| formula | space group | method | remark | result | experimental value |
|---|---|---|---|---|---|
| rhombohedral MgSn₂F₆ | R3, #146 | DD-r2SCANH with spin-orbit coupling | - | calculated band gap 6.69 eV | - |
| orthorhombic KAuSb | Pmmn, #59 | DFT-r2SCAN | - | mass density 6.13 g/cm3; energy relative to competing phases -11 meV per atom; cohesive energy Ec 2.77 eV atom⁻¹ | - |
| cubic Na₂Ca₂(O₂)₃ | I2₁3, #199 | DFT-r2SCAN | - | mean atomic volume 17.1 Å^3/atom | - |
| orthorhombic K₂PdP₂ | Cmcm, #63 | r2SCAN+rVV10 | - | formation energy from the elements -0.41 eV atom⁻¹ | - |
| cubic GdTaOs₂ | Fm-3m, #225 | DFT-r2SCAN | - | mean atomic volume 17.7 Å^3/atom | - |
| Sr4Mn3O9 | Immm | r2SCAN+U | the magnetic order is undecided | largest atomic magnetic moment 3.43 μB; magnetic polarization J 0.00 T; unsigned degree of spin polarisation at EF 0.0 %; energy of the lowest non-ferromagnetic order relative to the ferromagnetic state -6 meV per magnetic atom | - |
| rhombohedral MgZn₂P₂ | R3m, #160 | r2SCAN+rVV10 | - | calculated minimum direct energy gap 1.77 eV | - |
| tetragonal Mn₄Rh₃Te₄ | I-42m, #121 | r2SCAN+rVV10 | - | mass density 7.81 g/cm3; cohesive energy Ec 4.19 eV atom⁻¹; electronic DOS g(EF) 0.369 per eV per atom | - |
| tetragonal aluminum orthophosphate (AlPO₄) | I-4, #82 | r2SCAN, from the elastic constants | - | vL (polycrystal) 4.91 km/s; polycrystalline transverse sound velocity 3.28 km/s; Debye temperature θD calculated from elastic constants 425 K | AlPO4 (α-quartz type, P3121): longitudinal speed of sound 5.29 km/s (298 K, Hill average from single-crystal constants, ultrasonic pulse), transverse speed of sound 3.55 km/s (298 K, Hill average from single-crystal constants, ultrasonic pulse), Debye temperature 492.5 K (298 K, from elastic constants, ultrasonic pulse) |
| ZnNH | Cc | the Wannier-Mott model (on r2SCAN's masses and permittivity) | by the Wannier-Mott model | calculated electron–hole binding energy counted in the optical gap E_opt 0.10 eV | - |
| tetragonal CsMnO₂ | P4₁2₁2, #92 | r2SCAN+U | - | current spin polarization P (maximized over direction) 0.0 %; maximum altermagnetic spin splitting 0.00 eV; average AM spin splitting 0.000 eV; stabilization energy of the best altermagnetic state over the best non-altermagnetic state -184.0 meV per magnetic atom | - |
| rhombohedral Gd₂Mg₈Bi₇ | R-3m, #166 | r2SCAN+rVV10 | - | net magnetization 0.00 μB per atom | - |